Calculated properties

crystal	space group	theory	remark	result
CsMg4As3	#123	PBEsol+D3(BJ)	-	frequency of the lowest Γ-point optical mode (negative values denote imaginary frequencies) 51.09 cm-1
Fe3N	#182	DFT-r2SCAN	without LO-TO splitting	maximum zone-center phonon frequency (no LO-TO splitting) 569 cm-1
ordered GaP0.2As0.8	#160	GFN1-xTB (tight binding)	-	average volume per atom 23.7 A^3/atom
TlMgYCl6	#149	DFT-r2SCAN	-	ρ 3.219 g/cm3; mean nearest-neighbour distance 2.611 Å; lattice parameter a 6.731 Å; lattice parameter c 6.972 Å; average Y-site bond length (6 nearest neighbors) 2.644 Å